Simulation summary

| formula | space group | system | functional | remark | result |
|---|---|---|---|---|---|
| Ba₃Au₂Cd₂As₄ | No. 164 | - | hybrid DFT (HSE06) | - | GH 32.87 GPa; Hill Young's modulus EH 81.66 GPa; elastic tensor component C11 112.0 GPa; elastic tensor component C12 36.26 GPa; elastic tensor component C13 26.13 GPa; elastic tensor component C33 81.65 GPa |
| Ga6P2As3Sb | P-4m2 | +1% biaxial strain in the (001) plane | DFT (LDA) | - | computed minimum direct band gap 0.244 eV |
| W3VCN | Imm2 | - | HSE12s | - | cell volume per atom 11.5 A^3/atom |
| LaAgOSe | No. 129 | uniaxially strained by +2% along [001], zero transverse strain | DFT (r2SCAN) | - | softest optical mode frequency at q = 0 (negative if unstable) 35.96 cm⁻¹; ε∞ (isotropic average) 6.670; directionally averaged long-wavelength refractive index 2.583 |
| Sr₄SeTe₃ | No. 65 | - | rev-vdW-DF2 | doubtful: it includes the strain energy of another functional's geometry | formation enthalpy -1.86 eV atom⁻¹ |
| InB₃P₂Sb₂ | No. 156 | - | DFT (r2SCAN) | - | volumetric mass density 5.181 g/cm3; mean nearest-neighbour (NN) spacing 2.190 angstrom; lattice parameter a 3.672 angstrom; c-axis lattice parameter 12.43 angstrom; average B-site bond length (4 nearest neighbors) 2.224 angstrom |
| Cs₂Rb₆Te₃Se | No. 42 | - | DFT-PBEsol | - | ε∞ (isotropic average) 3.549; directionally averaged long-wavelength refractive index 1.884 |
| Mo₄ZnGeC₂ | No. 187 | - | rSCAN | - | computed band gap Eg 0.00 eV |
| KCaI₃ | No. 148 | - | DFT (LDA) | doubtful | hole eff. mass (directional harmonic avg.) 1.097 mₑ |
| NbAu | Pmma | - | DFT (r2SCAN) | - | cell volume per atom 17.3 A^3/atom |
| CoPt2Sn | P4/mmm | - | PBEsol+SOC | not the ground state | magnetization M 0.27 μB per atom |
| K₃NaS₂ | No. 115 | - | MGGAC | - | computed band gap Eg 3.11 eV |
| Sn3InN | Pm-3m | - | mTASK | - | computed band gap Eg 0.00 eV |
| YNiSi | P4/nmm | - | hybrid DFT (HSE06) | - | N(E) within ~0.2 eV of EF 0.550 states/eV per atom; GH 54.35 GPa; Hill Young's modulus EH 138.6 GPa; elastic tensor component C11 188.3 GPa; elastic tensor component C12 56.56 GPa; elastic tensor component C13 72.28 GPa |
| KPt₂P₂ | No. 139 | - | DFT (r2SCAN) | - | cell volume per atom 21.9 A^3/atom |
| B₂Cl₃I₃ | No. 6 | at 3 gigapascals | HSE06+D3 | - | cell volume per atom 27.6 A^3/atom |
| Hf₂SiGeO₈ | No. 119 | - | DFT (r2SCAN) | - | highest phonon frequency at q = 0 for the cell used in the calculation 987.6 cm⁻¹; ΔH_mix relative to HfSiO₄ (I41/amd) and HfGeO₄ (I41/amd) 6.445 meV atom⁻¹ |
| In₂PAs | No. 11 | - | DFT (LDA) | - | GH 30.42 GPa; Hill Young's modulus EH 78.18 GPa; Hill-averaged Poisson ratio 0.285; calculated Vickers hardness (empirical relation) 4.594 GPa; longitudinal wave velocity of the polycrystalline aggregate 4.352 km s⁻¹ |
| La2Fe2Al2C | C2/m | +1.6% biaxial strain in the (001) plane | SevenNet-l3i5 (machine-learned potential) | without LO-TO splitting | ω_max(Γ) 840 cm⁻¹ |
| TeSe2 | C2 | - | HSE06+D3 | - | lattice parameter a 8.010 angstrom; lattice constant b 4.374 angstrom; c-axis lattice parameter 5.208 angstrom; volumetric mass density 5.198 g/cm3; mean nearest-neighbour (NN) spacing 2.441 angstrom; conventional-cell β 91.42 deg |
| CaMg₂Hg₂ | No. 139 | - | AM05 | - | formation enthalpy -0.35 eV atom⁻¹ |
| KTlSeS | Ima2 | +1.5% uniaxial strain along [010] | HISS+SOC | - | computed minimum direct band gap 2.388 eV |
| cubic TiAl₃ | - | - | r²SCAN+rVV10 | - | cell volume per atom 15.4 A^3/atom |
| Sc₃N₂ | No. 166 | - | N12 | - | softest optical mode frequency at q = 0 (negative if unstable) 146.4 cm⁻¹ |